First-principles data

## K2TiF6 (No. 164)
r²SCAN results
heat of formation: -3.53 eV/atom

## ScCu3ZnIn (R3m)
r²SCAN results
density: 7.73 g/cm3
formation energy ΔEcp relative to the most competing phases: 45 meV atom⁻¹
energy of cohesion: 3.51 eV/atom
electronic DOS g(EF): 0.62 per eV per atom

## F on strained Si(111) (ε = +1%)
GGA-PBEsol results
remark: counted from the hydrogen-terminated face
change in surface stress: -0.384 N/m

## Rb3Sr2Pd6Ge6 (I4/mmm)
r2SCAN+rVV10 results
density: 5.25 g/cm3
formation energy ΔEcp relative to the most competing phases: 37 meV atom⁻¹
energy of cohesion: 3.91 eV/atom
electronic DOS g(EF): 0.59 per eV per atom

## Na3VO4 (Pnma)
r²SCAN results
self-trapping energy of the electron polaron: 0.92 eV
self-trapped electron level depth: 2.11 eV
V-centered electron polaron level depth: 2.11 eV

## Li2CdCl4 (No. 65)
an optimally tuned hybrid (PBE-based) results
optimally tuned αSR: 41.8 %
⟨r²⟩ − ⟨r⟩² of the Wannier function used for tuning: 1.71 Å²

## three-coordinated O vacancy next to the Al dopant in the HfO2 layer of a HfO2 (4 nm)/SiO2 (3 nm) stack
HSE06 defect levels and relaxation energies in a Poisson and trap-rate device model results
memory window ΔVth: 3.73 V
common logarithm of the retention lifetime in seconds: 3.45
log10 erase time (s): -3.15

## Ge: germanium with 2 C added and 3 Ge removed, structure 0f9d71
PBEsol results
E_rel (start = 0): 0.73 eV

## CN-functionalized Ge(111) surface strained by +0.7%
r2SCAN results
depth of the valence band maximum below the vacuum level: 8.78 eV
E_vac − E_CBM: 8.58 eV

## CeIrSb (No. 62)
r²SCAN results
density: 11.22 g/cm3
formation energy ΔEcp relative to the most competing phases: -4 meV atom⁻¹
energy of cohesion: 5.54 eV/atom
electronic DOS g(EF): 1.09 per eV per atom

## Li11Ta3O12F2 (No. 12)
G0W0 from r2SCAN (with r2SCAN's spin-orbit coupling added) results
theoretical lowest direct energy gap at the G0W0 level including spin–orbit interaction: 5.30 eV
theoretical minimum direct gap minus fundamental gap from G0W0 with spin-orbit coupling: 0.06 eV

## ThCu2Si2 (No. 139), (116) surface
r²SCAN results
WF: 3.90 eV

## EuCo2Al9 (P6/mmm), interstitial H
r²SCAN results
interstitial hydrogen binding energy: -0.18 eV
lattice volume expansion due to a single hydrogen interstitial: 2.6 Å³
ΔM_tot of the cell on adding one H atom: 0.19 μ_B

## CuI:Li (20% CuBr, [Li] = 10^16.5 cm⁻³, growth temperature 200 °C, anion share 0.9)
HSE (33% exact exchange) defect energies in mass action results
log₁₀ of the hole density in cm⁻³: 20.23

## Na2Th5(CN2)2N6 (No. 164)
r²SCAN results
⟨γ⟩_Wulff: 0.53 J/m^2
relative area of the most exposed facet family in the Wulff construction: 54 %
flatness of the crystal's equilibrium form: 2.52
elongation of the Wulff polyhedron: 1
Wulff shape sphericity Ψ: 0.74
formation energy of a 5 nm nanoparticle: -1.272 eV/atom

## MoCoP (No. 62), (112) surface
r²SCAN results
specific surface energy: 2.07 J/m^2

## LuCuGa3 (No. 129)
r²SCAN results
atomic volume: 17.2 A^3/atom

## B(C(C(F)(F)F)C(F)(F)F)(N(C)CC(F)(F)F)2, 450 °C
B3LYP-D3(BJ) saddle energies with OrbMol vibrations in transition-state theory and a hole-coating simulation results
log10 hole-coating exposure (Pa·s): 8.07
log10 of the fractional coverage θ on the less reactive surface: -2.51

## half-Heusler TiIrAs
r2SCAN+rVV10 results
density: 10.27 g/cm3
formation energy ΔEcp relative to the most competing phases: -59 meV atom⁻¹
energy of cohesion: 6.14 eV/atom

## Ba2Rh (No. 166)
GGA-PBE results
theoretical E_gap: 0.00 eV

## h-BN (No. 194), (0001) surface
DD-RSH-CAM, with the vacuum from r2SCAN+rVV10 results
depth of the valence band maximum below the vacuum level from DD-RSH-CAM: 7.27 eV
E_vac − E_CBM (DD-RSH-CAM): 0.48 eV
measured: BN (cubic, F-43m): electron affinity = -0.3 eV

## MoS2, doped with 10^19 cm⁻³ Nb, grown at 475 °C with anion share 0.1
HSE06 with charged-cell correction results
acceptor energy level: 0.167 eV

## Pt3Sn/Pt(111) (ε = −2%, T = 110 °C)
RPBE energies in a Boltzmann average over cells with 0 to 3 CO results
Θ_CO: 0.21 ML

## LiCaFe4P4 (No. 65)
r²SCAN results
max. atomic moment: 1.46 μ_B
magnetization: 0.00 T
magnitude of the spin polarization at the Fermi level: 0.0 %
E(lowest non-FM order) − E(FM): -44 meV per magnetic atom